{"compound": "Mn1 Sb1 V1", "space_group": "F-43m", "method": "r2SCAN", "net magnetic moment [μB per atom]": 0.30}
{"compound": "Hf1 Ni4 Pd1", "space_group": "F-43m", "method": "r2SCAN", "net magnetic moment [μB per atom]": 0.20}
{"compound": "Fe4Rh4Pd5", "space_group": "I4/m", "method": "r2SCAN", "net magnetic moment [μB per atom]": 1.46}
{"compound": "Mn5 O14 Si4", "space_group": "P-1", "method": "r2SCAN+U", "net magnetic moment [μB per atom]": 0.00}